DFT results

r2SCAN+rVV10 gives rhombohedral InAlTe₃ (R3m) a DOS near EF (about ±0.4 eV) of 0.291 states/eV per atom. BEEF-vdW gives a Ti-on-Ta substitution (TiTa) (site 3 of 3) in monoclinic Ta₅Mo₃ (C2/m) (site fraction 1/15) a DOS near EF (about ±0.4 eV) of 0.864 states/eV per atom. r²SCAN gives orthorhombic SiGe (Imm2) a unit cell dimension a of 7.842 Å, a unit-cell parameter b of 7.845 Å and a unit-cell edge length c of 11.09 Å. r²SCAN gives hexagonal Sr₂Cu₃Al₆ (P6̄2m) (remark: doubtful) a DOS near EF (about ±0.4 eV) of 0.384 states/eV per atom. r²SCAN gives an As-on-Sn substitution (AsSn) in antiperovskite Co₃SnC (site fraction 1/7) a unit cell dimension a of 3.818 Å, an average distance from the dopant site to its 12 nearest neighbors of 2.663 Å and a change in cell volume per atom of -0.500 %. vdW-DF-cx gives WMo2VTe8 (Pmm2) a DOS near EF (about ±0.4 eV) of 0.391 states/eV per atom, a spin polarisation in the vicinity of the Fermi level of -10.76 % and a largest local spin magnetic moment μ_spin of 0.690 μ_B. MACE-MPA-0 (machine-learned potential) predicts that cubic MgTiAuAg (F4̄3m) has a volume per atom of 17.5 A^3/atom. rVV10 predicts that a two-dimensional structure of trigonal P₂WO₈ (P3̄m1) (1-layer-thick film) has a ΔHf of -2.04 eV atom⁻¹.